Calculated properties

potassium thulium sulfide (KTmS2) (R-3m) | DFT (r2SCAN) | theoretical density: 4.52 g cm⁻³ | decomposition energy (negative if stable): -213 meV atom⁻¹